trigonal SrRuFeO₆ in P312, No. 149, Os_Fe, 1 in 6 by r²SCAN+rVV10 → total magnetization of the cell 32 μB, max. atomic spin moment m_s 2.437 μB
cubic SnO₂ in Pa3̄, No. 205, Rh_Sn, 1 in 16 by DFT (LDA) → total magnetization of the cell 1 μB, max. atomic spin moment m_s 0.544 μB